DFT results

MgGaAlO4 (No. 12) by TASK => calculated widest DOS gap near the Fermi level EF 5.710 eV, calculated energy gap between occupied and unoccupied states 5.710 eV
YScIn2N4 (No. 139), neutral vacancy on the Y sublattice (V_Y), 32-atom supercell by r2SCAN0 => total spin moment per cell 1 Bohr magnetons, largest local magnetic moment (spin contribution) 0.420 Bohr magnetons
LiCuHPS4 (P1) by SG4 => bulk modulus K 30 GPa
YAuGa6 (No. 123), Li-for-Au substitution (Li_Au), 1-in-4 replacement by DFT (r2SCAN) => cell length a 4.467 Å, c lattice constant 7.575 Å, average distance from the dopant site to its 8 nearest neighbors 2.542 Å, ΔV_atom/V_atom -1.095 %
ordered W0.8Mo0.2 (100) surface (No. 87), 10.6-Å-thick slab by hybrid DFT (HSE06) => work function Φ 4.23 eV
Cs3ReO4 (No. 44), Ru-for-Re substitution (Ru_Re), 1-in-4 replacement by hybrid DFT (HSE06) => cell length a 6.639 Å, unit cell dimension b 9.454 Å, c lattice constant 6.538 Å, average distance from the dopant site to its 4 nearest neighbors 1.815 Å, ΔV_atom/V_atom 0.588 %
ScZrCoZn (No. 216) by MACE-MPA-0 (machine-learned potential) => E_form -0.27 eV per atom
La6CoZn2 (P-62m), Au substituting for Zn, 1 in 6 by BEEF-vdW => N(E) within ~0.4 eV of EF 1.303 states/eV per atom
TaNi (No. 129) by EAM (force field) => frequency of the lowest Γ-point optical mode (negative values denote imaginary frequencies) 109.5 cm⁻¹
L12 MnNi3 (Pm-3m), As substituting for Ni, 1 in 24 by DFT (r2SCAN) => N(E) within ~0.4 eV of EF 0.574 states/eV per atom, electron spin polarization in an energy window around EF -28.78 %, largest local magnetic moment (spin contribution) 3.655 Bohr magnetons
YAg9Bi2 (No. 12), neutral antisite Y on the Ag sublattice (Y_Ag) (site 1 of 3), 36-atom supercell by BEEF-vdW => N(E) within ~0.4 eV of EF 0.442 states/eV per atom
BaAgSb (P63/mmc), Cd substituting for Ag, 1 in 8 by SevenNet-l3i5 (machine-learned potential) => energy of substitution 0.08 eV
CoNi4 (100) surface (No. 12), 10.6-Å-thick slab by DFT (PBEsol) => total magnetic moment per atom 0.86 μB/atom
Ti3Pt2PdZn2Al (Amm2) by r2SCAN+SOC (remark: doubtful: it includes the strain energy of another functional's geometry) => E_form -0.76 eV per atom
IrCo5 (010) surface (No. 8), 7.6-Å-thick slab by hybrid DFT (HSE06) => calculated E_gap 0.00 eV
La4Co2Zn3 (No. 10) by DFT (r2SCAN) => cell length a 7.185 Å, unit cell dimension b 3.850 Å, c lattice constant 7.881 Å, mass density 6.931 g/cm^3, average distance from each atom to its closest neighbor 2.724 Å, ∠(a, c) of the conventional cell 107.1 °
Ru3Sn7 (No. 229), Os-for-Ru substitution (Os_Ru), 1-in-12 replacement by DFT (LDA) (remark: doubtful: it includes the strain energy of another functional's geometry) => energy of substitution 0.69 eV
beta-As2Te3 (No. 166), Ni-for-Te substitution (Ni_Te) (3-fold site), 1-in-21 replacement by sX-LDA => calculated energy gap between occupied and unoccupied states 0.190 eV
ordered In0.8Ga0.2As0.2Sb0.8 (No. 119) by DFT (PBEsol) => elastic constant C44 29.29 GPa, ν (Hill average) 0.290, Vickers hardness (empirical model) 3.421 GPa, longitudinal sound speed in the polycrystalline material 3.683 km s⁻¹, shear sound speed (polycrystalline) 2.003 km s⁻¹, Debye characteristic temperature from elastic data 209.4 K
In3AlGaP5 (C2221) by GFN1-xTB (tight binding) => bulk modulus K 71 GPa
ε-Fe5Al8 by DFT (r2SCAN) => N(E) within ~0.4 eV of EF 0.356 states/eV per atom, electron spin polarization in an energy window around EF -33.82 %, largest local magnetic moment (spin contribution) 2.153 Bohr magnetons
Zr3Ta3Al2C4 (No. 156), Sn-for-Al substitution (Sn_Al) (next to 6 Al, 3 Ta and 3 Zr), 1-in-6 replacement by hybrid DFT (HSE06) => energy of substitution -0.18 eV
Cr2GaC (11-20) surface (No. 166), 7.1-Å-thick slab by DFT (PBEsol) (remark: doubtful: differences from other cells or methods may come from unequal k-meshes, smearings or other settings) => largest local magnetic moment (spin contribution) 1.981 Bohr magnetons
ScNbC2 (No. 194), W-for-Sc substitution (W_Sc), 1-in-8 replacement by r2SCAN+SOC => N(E) within ~0.4 eV of EF 0.337 states/eV per atom
Ti3TaGe2Si6 (No. 21) by optB88-vdW => N(E) within ~0.4 eV of EF 0.299 states/eV per atom
Sr2Ag3Zn4Sn (C222), Ga substituting for Zn (site 1 of 3), 1 in 12 by DFT (PBEsol) => energy of substitution -0.31 eV
Pd4Ag3Cu (C2/m), Cd substituting for Pd, 1 in 16 by DFT (r2SCAN) => energy of substitution -0.65 eV
BaAgSF (100) surface (No. 129), 12.6-Å-thick slab by PET-OMat-S (machine-learned potential) => surface energy σ 0.52 J/m2
SrY2Ni4Ga2 (110) surface (No. 12), 7.6-Å-thick slab by hybrid DFT (HSE06) => N(E) within ~0.2 eV of EF 0.573 states/eV per atom
NbRuCu (I4mm), Hf substituting for Nb, 1 in 9 by DFT (PBEsol) => energy of substitution -0.73 eV
Zr2CoS4 (Cm), (010) surface, 7.2 Å film by HSE12s => largest local magnetic moment (spin contribution) 1.937 Bohr magnetons
CuIn5 (100) surface (No. 140), 10.4-Å-thick slab by r2SCAN+SOC (remark: doubtful: it includes the strain energy of another functional's geometry) => surface energy σ 0.53 J/m2